Simulation summary

Compound, Symmetry, Case, Functional, Remark, Result, experiment
CsTaW6S14, P-6, -, r2SCAN+rVV10, -, atomic volume 25.3 Å3/atom, -
Nb3S4, P63/m, -, B3LYP, -, ρ 4.77 g/cm3, -
ZnBeS2, Pmc21, -, HSE06 hybrid DFT, -, calculated minimum direct band gap 4.35 eV, -
YZrGe2, P21/m, -, r2SCAN+rVV10, -, formation energy from the elements -0.94 eV atom⁻¹, -
YZr2O5Cl, P21/c, -, HSE06 hybrid DFT, -, calculated minimum direct band gap 5.20 eV, -
CoTi7O16, P21/m, -, r2SCAN meta-GGA, -, bulk modulus 193 GPa, -
CoRuP2, Pmc21, H_i center, r2SCAN meta-GGA, -, binding energy of a single interstitial H atom -1.10 eV; ΔV_rel(H_i) 2.4 Å^3; M_tot(host cell + one H atom) − M_tot(host cell) 0.00 μ_B, -
Pt19Ag6Au5B4, P31m, (0001) slab, RPBE, -, E_ads(C) from RPBE 3.94 eV; RPBE adsorption energy of CH3 1.02 eV; relative adsorption energy Ead(C) − Ead(CH3) at the RPBE level 2.91 eV, -
Se3O4, P3121, -, r2SCAN+rVV10, -, magnetization M 0.00 μB per atom, -
Be15PtSe16, C2/m, -, r2SCANh, -, ρ 4.90 g/cm3; energy relative to competing phases 518 meV/atom, -
LaAg2Cd8Sn, I41/amd, -, r2SCAN meta-GGA, -, ρ 8.55 g/cm3; energy relative to competing phases 47 meV/atom; cohesive energy per atom 1.97 eV atom⁻¹; total DOS at the Fermi energy 0.29 per eV per atom, -
Fe12SbO4(PO4)7, P1, -, r2SCAN+U, -, bulk modulus 89 GPa, -
Ag3Zr2O6, P-31m, -, r2SCAN meta-GGA, -, atomic volume 17.3 Å3/atom, -
Be2GeSiN4, I-42m, (110) slab, r2SCAN meta-GGA, may be polar, surface energy per unit area 3.08 J m⁻², -
KSc3O4, R-3m, (0001) surface, r2SCAN meta-GGA, -, WF 2.87 eV, -
NaCuZnSiS4, I-4, (213) slab, r2SCAN meta-GGA, perhaps lowered by a distortion, surface energy per unit area 0.37 J m⁻², -
In2GaAlP4, P2221, -, r2SCAN+rVV10, -, ρ 4.12 g/cm3; energy relative to competing phases 6 meV/atom; cohesive energy per atom 3.76 eV atom⁻¹, -
VMnSi4, P6422, -, r2SCAN meta-GGA, -, bulk modulus 206 GPa, -
Ca2CrTc2O12, C2/c, -, r2SCAN meta-GGA, -, ρ 3.66 g/cm3; energy relative to competing phases 34 meV/atom; cohesive energy per atom 5.30 eV atom⁻¹, -
Y3Ge5Br, I-4m2, (001) slab, r2SCAN+rVV10, -, surface energy per unit area 0.23 J m⁻², -
TbMnSi, P4/nmm, -, r2SCAN meta-GGA, -, ρ 6.91 g/cm3; energy relative to competing phases -14 meV/atom; total DOS at the Fermi energy 0.41 per eV per atom, -
CaO, Fm-3m, -, r2SCAN meta-GGA, -, shear elastic modulus 69 GPa; Young's modulus 169 GPa, "CaO (rock salt, Fm-3m): shear modulus 81 GPa (298 K, Hill average of single-crystal constants, ultrasonic pulse)"
ZnNiB2O5, P-1, -, DFT (PBEsol), -, formation energy from the elements -1.80 eV atom⁻¹, -
Mg3(BO3)2, Pnnm, -, HSE06 hybrid DFT, -, calculated minimum direct band gap 7.61 eV; ρ 3.10 g/cm3; energy relative to competing phases -12 meV/atom, "density 3.1 g/cm³ (kotoite, natural mineral)"